Computed values

Task: estimate the r2SCAN+rVV10 result for Al1 Cl6 In2 Li1 (Imm2).
Answer: atomic volume 27 Å³ per atom